{"formula": "initially bare 4H-SiC(11-20), after adsorbing 11.2 F per nm²", "case": "1.07 nm² cell", "xc": "RPBE//r2SCAN+rVV10", "remark": "a rebuilt layer, which a real surface needn't reach; r2SCAN+rVV10 missed its lab check on level shifts", "shift of the vacuum level from the unmodified surface (against the potential deep in the slab) [eV]": 1.33}
{"formula": "reconstructed bare β-Si3N4(0001) after substitution of Br for N (0.7 N sites per nm², 3 Br per site)", "case": "surface unit cell of 1.50 nm²", "xc": "RPBE//r2SCAN+rVV10", "remark": "a rebuilt layer, which a real surface needn't reach", "shift of the vacuum level from the unmodified surface (against the potential deep in the slab) [eV]": 0.16}